DFT results

Crystal; Space group; System; Functional; Remark; Result
monoclinic ZrO2; P21/c; Si on Zr's site next to interstitial O, charge -2, at a 3-fold site of O, C1 symmetry; RPBE at r2SCAN's lattice; -; "⟨d(Si–O)⟩ (defect Si, 4 neighbors, 72-site cell, 1 k-point) 1.664 Å; ⟨d(O–Zr)⟩ (defect O, 2 neighbors, 72-site cell, 1 k-point) 2.093 Å"
free-standing HfO2 slab (parent phase: antipolar orthorhombic Pbca, orientation: (010), cation layers: 6); -; orientation given for a 10.0 × 5.2 × 5.0 Å bulk cell, top and bottom each with 2 × (O exchanged for 2 F) per 50 Å²; r2SCAN+rVV10; "not checked against measurements; the bare film is only metastable"; "reaction energy relative to the bare film per O replaced by 2 F, consuming HF and releasing H2O (negative if favorable) -3.243 eV; change in ionization potential relative to the bare film (from the bulk VBM, averaged over both surfaces) -0.92 eV"